At the r2SCAN+rVV10 level, RuO4 on the siloxane-terminated α-quartz SiO2(0001) surface (not dissociated, surface concentration 0.70E14 cm-2) shows a deformation energy of the surface of 0.00 eV, a deformation energy of the adsorbate of 0.00 eV, an interaction energy of the deformed adsorbate and surface of -0.35 eV, a nonlocal dispersion term of the adsorption energy of -0.21 eV, a zero-point energy change on adsorption of 0.01 eV and a highest harmonic wavenumber of the adsorbate of 986 cm-1.

According to r2SCAN+rVV10, RuCp2 adsorbed on hydroxylated wurtzite ZnO(0001), with 5.6 bridging OH per nm² (not dissociated, surface concentration 0.92E14 cm-2) (remark: the slab has an unscreened polarization field) has a deformation energy of the surface of 0.04 eV, a deformation energy of the adsorbate of 0.00 eV, an interaction energy of the deformed adsorbate and surface of -0.81 eV and a nonlocal dispersion term of the adsorption energy of -0.51 eV.

According to r2SCAN+rVV10, atomic H adsorbed on Si(111), with one H on each top Si atom (areal density of adsorbates: 0.87 nm⁻²) (remark: at best metastable, as a reacted form is lower in r2SCAN+rVV10; a bond of the surface opens) has a deformation energy of the surface of 1.92 eV, an interaction energy of the deformed adsorbate and surface of -2.73 eV, a nonlocal dispersion term of the adsorption energy of -0.03 eV, a zero-point energy change on adsorption of 0.21 eV and a highest harmonic wavenumber of the adsorbate of 2048 cm-1.

According to r2SCAN+rVV10, Si2Cl6 adsorbed on bare Rh(111) (coverage 1.01 per nm², intact) (remark: at best metastable, as a reacted form is lower in r2SCAN+rVV10) has a deformation energy of the surface of 0.12 eV, a deformation energy of the adsorbate of 0.51 eV, an interaction energy of the deformed adsorbate and surface of -1.69 eV and a nonlocal dispersion term of the adsorption energy of -0.93 eV.